Simulation summary

## Ca4Pt2Pd (space group R-3m, rhombohedral)
SevenNet-0 (machine-learned potential) results
bulk elastic modulus: 56 GPa

## In4P3As (space group I212121, orthorhombic), neutral As vacancy defect (Vac_As), calculated in a cell of 32 atoms
TASK results
remark: doubtful: the moment doesn't fit the electron count, so bands are partly filled on this k-mesh
net magnetic moment of the simulation cell (spin only): 0.561 μ_B
maximum local spin moment: 0.063 μ_B

## CdZn3Te4 (space group P-4m2, tetragonal), neutral Zn vacancy defect (Vac_Zn) (site 1 of 2), 32-atom simulation cell, with respect to the elemental phases
r2SCAN+D3(BJ)-ATM+SOC results
remark: doubtful: it includes the strain energy of another functional's geometry
E_form: 2.47 eV

## Cs2K2HgSb2 (space group R-3m), (11-20) surface, 15.2 Å film
GGA-PBEsol results
surface energy γ: 0.21 J/m²

## Ti2Ta2AlC3 (space group P3m1, trigonal), N incorporated on the C sublattice (N_C) (site 2 of 6), dopant: N, 16.7%
HSE06 results
DOS near E_F (about ±0.4 eV): 0.263 states/eV per atom

## LiBaAlF6 (space group P312, trigonal)
r²SCAN results
unit-cell parameter a: 5.121 angstrom
unit-cell edge length c: 5.497 angstrom

## WCl3Br (space group C2/m, monoclinic), Se incorporated on the Br sublattice (Se_Br), 1-in-6 replacement
PET-OMat-S+D3(BJ) (machine-learned potential) results
substitutional energy: 1.10 eV

## ZrSn4S10, P incorporated on the S sublattice (P_S) (site 2 of 5) in a sheet, 1-in-20 replacement
optB86b-vdW results
remark: doubtful
calculated widest band gap in the vicinity of the Fermi level: 0.394 eV